CaGa4O7 in C2/c, +2.4% [100] uniaxial strain, lateral dimensions fixed by GFN1-xTB (tight binding) => strain energy E_s 3.182 meV atom⁻¹, uniaxial stress (tension positive) 3.167 GPa
Ag6Ge2O7 in P21, +2% [001] uniaxial strain, lateral dimensions fixed by PET-OMAD-S (machine-learned potential) => strain energy E_s 1.410 meV atom⁻¹, uniaxial stress (tension positive) 1.604 GPa
CeNi2P2 in I4/mmm, (100) biaxial strain, ε = +0.8% by GGA-PBEsol => strain energy E_s 1.639 meV atom⁻¹, average of the two in-plane principal stresses (tension taken as positive) 2.272 GPa
C5H6N2O4 in P-1, +3% biaxial strain in the (010) plane, other dimensions held by rVV10 => strain energy E_s 1.547 meV atom⁻¹, average of the two in-plane principal stresses (tension taken as positive) 0.781 GPa